Simulation summary

compound  case  theory  remark  O 1s final-state shift vs. the substrate line [eV]
hydroxylated wurtzite ZnO(0001) (5.6 bridging OH/nm²)  surface O atom (bonded to 3 Zn, and to Zn of the adsorbate; level with the adsorbate-free surface's top heavy atom) beside the adsorbed product of the step O-H* + ZnEt2 → O-ZnEt* + C2H6, coverage 0.92 per nm²  r2SCAN ΔSCF on r2SCAN+rVV10 geometries  its lab check passed, but had no case like this; the slab has an unscreened polarization field; the product may have lower forms  -0.12